Computed values

[r²SCAN] 3C-SiC in F-43m, C-site W: nearest-neighbour W–C distance, charge state +4 = 2.07 angstrom, off-center displacement of W (charge state +4) = 1.42 angstrom, nearest-neighbour W–Si distance, charge state +2 = 2.27 angstrom, off-center displacement of W (charge state +2) = 0.92 angstrom, nearest-neighbour W–Si distance, charge state +1 = 2.24 angstrom, off-center displacement of W (charge state +1) = 1.00 angstrom